At the r²SCAN level, BeO$_2$ (beryllium peroxide) (Pa$\bar{3}$) shows an E$_f$ of -1.5 eV per atom.